With r²SCAN+rVV10, we obtain for hexagonal Cr3ScAs3 (space group P63/mmc, No. 194) an average volume per atom of 17.5 Å^3/atom.

With r2SCAN, we obtain for trigonal Ti2Hf2ScAuSrBa5O18 (space group P3m1, No. 156) an average volume per atom of 14.1 Å^3/atom.

With r2SCAN, we obtain for triclinic barium dimolybdate (space group P-1, No. 2) an average volume per atom of 15.4 Å^3/atom.

With r²SCAN+U, we obtain for monoclinic MnYBO5 (space group P21/c, No. 14) an average volume per atom of 10.7 Å^3/atom.

With HSE06, we obtain for orthorhombic Mg2TeSe (space group Pna21, No. 33) an average volume per atom of 29.9 Å^3/atom.

With r²SCAN+U, we obtain for monoclinic Fe2O5As (space group P2/c, No. 13) an average volume per atom of 12.1 Å^3/atom.

Calculations on trigonal K8Sr2Re3O24As3 (space group P3, No. 143) with HSE06 yield an average volume per atom of 19.4 Å^3/atom.

With r²SCAN+rVV10, we obtain for monoclinic PdCuCl4 (space group P21/c, No. 14) an average volume per atom of 21.2 Å^3/atom.